DFT results

crystal, space group, theory, result
Rb2AgHg2Cl8, C2/m, r²SCAN+rVV10, "RMS atomic displacement (Hg, a axis, 298 K) 0.141 Å; u_rms(Hg) along b at 298 K 0.229 Å; rms thermal displacement of Hg atoms parallel to c at 298 K 0.169 Å; RMS atomic displacement (Cl, a axis, 298 K) 0.151 Å; u_rms(Cl) along b at 298 K 0.206 Å; rms thermal displacement of Cl atoms parallel to c at 298 K 0.170 Å"
CaMn2O4, Pbcm, r²SCAN+U, "RMS atomic displacement (O, a axis, 298 K) 0.081 Å; u_rms(O) along b at 298 K 0.076 Å; rms thermal displacement of O atoms parallel to c at 298 K 0.070 Å"
Ca6Ni5O15, P21, r²SCAN+U, "RMS atomic displacement (Ca, a axis, 298 K) 0.086 Å; u_rms(Ca) along b at 298 K 0.079 Å; rms thermal displacement of Ca atoms parallel to c at 298 K 0.091 Å; RMS atomic displacement (Ni, a axis, 298 K) 0.063 Å; u_rms(Ni) along b at 298 K 0.064 Å; rms thermal displacement of Ni atoms parallel to c at 298 K 0.063 Å"
CoMoO3(SeO3)·H2O, P-1, r²SCAN+U, "RMS atomic displacement (Co, a axis, 298 K) 0.091 Å; u_rms(Co) along b at 298 K 0.087 Å; rms thermal displacement of Co atoms parallel to c at 298 K 0.089 Å; RMS atomic displacement (Mo, a axis, 298 K) 0.074 Å; u_rms(Mo) along b at 298 K 0.073 Å; rms thermal displacement of Mo atoms parallel to c at 298 K 0.073 Å"
AsMgPSi, "Cc, #9", r²SCAN, "RMS atomic displacement (As, a axis, 298 K) 0.089 Å; u_rms(As) along b at 298 K 0.088 Å; rms thermal displacement of As atoms parallel to c at 298 K 0.102 Å; RMS atomic displacement (P, a axis, 298 K) 0.088 Å; u_rms(P) along b at 298 K 0.088 Å; rms thermal displacement of P atoms parallel to c at 298 K 0.087 Å"
GaPO4, C2221, r²SCAN, "RMS atomic displacement (O, a axis, 298 K) 0.129 Å; u_rms(O) along b at 298 K 0.132 Å; rms thermal displacement of O atoms parallel to c at 298 K 0.115 Å"
MgCd2O3 (magnesium cadmium oxide), "P-3m1, #164", r²SCAN, rms thermal displacement of Mg atoms parallel to c at 298 K 0.074 Å; r.m.s. amplitude of thermal vibration of Mg transverse to the c-axis at T = 298 K 0.078 Å; rms thermal displacement of Cd atoms parallel to c at 298 K 0.072 Å; r.m.s. amplitude of thermal vibration of Cd transverse to the c-axis at T = 298 K 0.073 Å; rms thermal displacement of O atoms parallel to c at 298 K 0.079 Å; r.m.s. amplitude of thermal vibration of O transverse to the c-axis at T = 298 K 0.080 Å
CsH4N2O2P, "P43212, #96", r²SCAN, rms thermal displacement of N atoms parallel to c at 298 K 0.144 Å; r.m.s. amplitude of thermal vibration of N transverse to the c-axis at T = 298 K 0.150 Å; rms thermal displacement of H atoms parallel to c at 298 K 0.198 Å; r.m.s. amplitude of thermal vibration of H transverse to the c-axis at T = 298 K 0.190 Å
M-fergusonite NbO4Tm, -, r²SCAN, "RMS atomic displacement (O, a axis, 298 K) 0.081 Å; u_rms(O) along b at 298 K 0.079 Å; rms thermal displacement of O atoms parallel to c at 298 K 0.082 Å"
PrRuSi2, P21/m, r²SCAN, "RMS atomic displacement (Pr, a axis, 298 K) 0.076 Å; u_rms(Pr) along b at 298 K 0.072 Å; rms thermal displacement of Pr atoms parallel to c at 298 K 0.063 Å; RMS atomic displacement (Ru, a axis, 298 K) 0.057 Å; u_rms(Ru) along b at 298 K 0.065 Å; rms thermal displacement of Ru atoms parallel to c at 298 K 0.060 Å"
CsRb3Se2 (cesium rubidium selenide), "Pmc21, #26", r²SCAN+rVV10, "RMS atomic displacement (Cs, a axis, 298 K) 0.177 Å; u_rms(Cs) along b at 298 K 0.187 Å; rms thermal displacement of Cs atoms parallel to c at 298 K 0.174 Å; RMS atomic displacement (Rb, a axis, 298 K) 0.182 Å; u_rms(Rb) along b at 298 K 0.172 Å; rms thermal displacement of Rb atoms parallel to c at 298 K 0.196 Å"
Be2GeN4Si, "I-4, #82", r²SCAN, rms thermal displacement of Be atoms parallel to c at 298 K 0.066 Å; r.m.s. amplitude of thermal vibration of Be transverse to the c-axis at T = 298 K 0.065 Å; rms thermal displacement of Ge atoms parallel to c at 298 K 0.048 Å; r.m.s. amplitude of thermal vibration of Ge transverse to the c-axis at T = 298 K 0.048 Å; rms thermal displacement of Si atoms parallel to c at 298 K 0.048 Å; r.m.s. amplitude of thermal vibration of Si transverse to the c-axis at T = 298 K 0.049 Å